Q: What does r²SCAN+rVV10 give for 4H SiC(11-20) on Pnna GeAsSe(001)?
A: The work of separation W_sep is 1.01 J/m^2, the shortest interatomic distance across the interface is 2.06 Å and the interfacial dipole energy is 0.625 eV.

Task: estimate the r²SCAN+rVV10 result for orthorhombic ScAlO₃(100) on an orthorhombic BaTiO₃(010) substrate.
Answer: work of separation W_sep 1.65 J/m^2, shortest interatomic distance across the interface 1.89 Å and interfacial dipole energy 0.555 eV

Q: What does r²SCAN+rVV10 give for body-centered tetragonal In(110) on a fluorite-type PrH₂(110) substrate, coincidence cell 4?
A: The work of separation W_sep is 1.28 J/m^2, the shortest interatomic distance across the interface is 2.81 Å and the CPD is 2.18 eV.

Q: What does r²SCAN+rVV10 give for cubic BaTe(100) on a rhombohedral BaSiF₆(101̄0) substrate?
A: The work of separation W_sep is 0.388 J/m^2, the shortest interatomic distance across the interface is 2.64 Å and the interfacial dipole energy is -0.161 eV.

Task: estimate the r²SCAN+rVV10 result for monoclinic Y₂GeO₅(101̄) on an olivine-type Ca₂GeO₄(101) substrate.
Answer: work of separation W_sep 1.70 J/m^2, shortest interatomic distance across the interface 2.15 Å and interfacial dipole energy 3.30 eV

Q: What does r²SCAN+rVV10 give for trigonal SnS₂(0001) on an orthorhombic MoO₃(100) substrate?
A: The work of separation W_sep is 0.159 J/m^2, the shortest interatomic distance across the interface is 3.09 Å and the interfacial dipole energy is -0.0896 eV.

Q: What does r²SCAN+rVV10 give for C2/m Ta2Te3(20-1) on Pm-3m SrMg(110)?
A: The work of separation W_sep is 1.16 J/m^2, the shortest interatomic distance across the interface is 2.94 Å and the CPD is 1.89 eV.

Task: estimate the r²SCAN+rVV10 result for zinc-blende BeTe(110) on a monoclinic TiS₃(001) substrate.
Answer: work of separation W_sep 0.222 J/m^2, shortest interatomic distance across the interface 3.60 Å and interfacial dipole energy -0.0749 eV

Task: estimate the r²SCAN+rVV10 result for cubic CdTe(110) on a rhombohedral NaInS₂(101̄4) substrate.
Answer: work of separation W_sep 0.243 J/m^2, shortest interatomic distance across the interface 2.76 Å and interfacial dipole energy 0.209 eV

Task: estimate the r²SCAN+rVV10 result for β-BaCu₄S₃(010) on an ε-GaSe(0001) substrate.
Answer: work of separation W_sep 0.387 J/m^2, shortest interatomic distance across the interface 3.42 Å and interfacial dipole energy -1.71 eV

Q: What does r²SCAN+rVV10 give for tetragonal TaO₂(100) on an α2-Ti₃Al(0001) substrate?
A: The work of separation W_sep is 3.47 J/m^2, the shortest interatomic distance across the interface is 2.01 Å and the CPD is -0.0715 eV.

Q: What does r²SCAN+rVV10 give for orthorhombic PdSi(101) on a tetragonal Ta₃B₂(110) substrate?
A: The work of separation W_sep is 4.33 J/m^2, the shortest interatomic distance across the interface is 2.69 Å and the CPD is -0.0911 eV.